DFT results

We ran r2SCAN with HSE06 band edges on an Ag interstitial in ε-silver vanadium oxide and found that its charge-state transition level (+/0) referenced to the VBM is 1.87 eV and its charge-state transition level (+/0) under the CBM is 0.03 eV.